First-principles data

When the reaction [C5H7O2]* + MoO2Cl2 → Cl* + [C5H7O2]MoO2Cl* at a full inhibitor layer of acetylacetone (enol) (bound by Hacac + OH* → C5H7O2* + H2O; 0.7 per nm²) on amorphous SiO2 with a methylated surface, used as a model of SiOCH, having 2.8 Si-CH3 and 1.4 OH per square nanometer (lateral cell area: 1.45 nm²) is calculated with optB88-vdW//r2SCAN+rVV10 (remark: not checked against measurements; from a constrained structure, not a true saddle; one patch of a glass that a learned potential made; the slab may have a lower form), the ΔE_TS (vs. separated reactants) is 1.50 eV and the E_a from the adsorbed state is 2.12 eV.